compound & case & theory & remark & lowest unoccupied level of the slab's upper half (relative to vacuum) [eV] \\
\hline
rearranged configuration of the OH-covered amorphous Al2O3 surface after exchange of 0.9 OH groups per nm² for F & simulation cell with a 1.11 nm² cross-section parallel to the surface & HSE06//r2SCAN+rVV10 & a rebuilt layer, which a real surface needn't reach; one patch of a glass that a learned potential made & -1.99 \\
reconstructed amorphous Si3N4 containing F and NH, after substituting 3 F for each of 3.4 N per nm² & simulation cell with a 1.16 nm² cross-section parallel to the surface & HSE06//r2SCAN+rVV10 & a rebuilt layer, which a real surface needn't reach; one patch of a glass that a learned potential made & -1.85 \\